HfAg3 in Pm-3m was studied in GGA-PBE, where its heat of formation equals 0.20 eV/atom.